{"compound": "Ga2PtSr", "space_group": "Cmcm, orthorhombic", "method": "DFT (r2SCAN)", "interband ε2 (0.5 eV)": 40, "interband ε2 (0.75 eV)": 31, "interband ε2 (1 eV)": 32, "interband ε2 (1.25 eV)": 28, "interband ε2 (1.5 eV)": 22, "interband ε2 (2 eV)": 16}
{"compound": "Pd4NiSr2As3", "space_group": "P-4m2, tetragonal", "method": "DFT (r2SCAN)", "states at the Fermi level [per eV per atom]": 0.56}